r2SCAN+rVV10 run on CuCo2Se3 (space group Cmcm) finished: net magnetic moment = 0.00 μB/atom
r2SCAN+rVV10 run on CuNiCoSnS4 (space group P2) finished: largest atomic moment = 2.17 μB, magnetisation = 0.00 T, lead of parallel spins over the best other order = -20 meV per magnetic atom